DFT results

Within PBE+D3(BJ), a sheet of TaZrS4 (P2/m) (4 layers) is found to have a mean distance to the nearest neighbour of 2.484 Å, a height between the outermost atoms of 20.28 Å and a mean spacing of the layers of 5.740 Å.
Within r2SCAN meta-GGA, the (010) surface of B33 ZrNi (Cmcm) (19.7 Å film) is found to have a mean distance to the nearest neighbour of 2.631 Å, a distance between the film's outermost nuclei of 17.68 Å and a shortest distance between two atoms of 2.590 Å.
The (11-20) surface of In3PAsSb (P3m1) (4.4 Å film) was studied in DFT (PBE), where its mean distance to the nearest neighbour equals 2.616 Å, its distance between the film's outermost nuclei equals 3.228 Å and its shortest distance between two atoms equals 2.519 Å.
The (110) surface of NiSi2 (Fm-3m) (3.8 Å film) was studied in DFT (PBE), where its mean distance to the nearest neighbour equals 2.311 Å, its distance between the film's outermost nuclei equals 2.069 Å and its shortest distance between two atoms equals 2.311 Å.